Simulation summary

| Formula | Symmetry | Method | Result |
|---|---|---|---|
| CoAc2Si3 | Fmmm | r²SCAN | PDOS(EF) of actinium 6d orbitals per eV per atom of Ac 0.53; PDOS(EF) of actinium 5f orbitals per eV per atom of Ac 0.061; PDOS(EF) of cobalt 3d orbitals per eV per atom of Co 0.76; PDOS(EF) of silicon 3p orbitals per eV per atom of Si 0.13 |
| CaRu4Ge6 | I-42m | r²SCAN | PDOS(EF) of calcium 3d orbitals per eV per atom of Ca 0.18; PDOS(EF) of ruthenium 4d orbitals per eV per atom of Ru 0.44; PDOS(EF) of germanium 4s orbitals per eV per atom of Ge 0.016; PDOS(EF) of germanium 4p orbitals per eV per atom of Ge 0.17 |
| Al3Mn2 | P4132 | r²SCAN | PDOS(EF) of manganese 3d orbitals per eV per atom of Mn 0.63; PDOS(EF) of aluminum 3p orbitals per eV per atom of Al 0.17 |
| HfMg14Ca | P4/mmm | r²SCAN | PDOS(EF) of calcium 3d orbitals per eV per atom of Ca 0.75; PDOS(EF) of hafnium 5d orbitals per eV per atom of Hf 1.94 |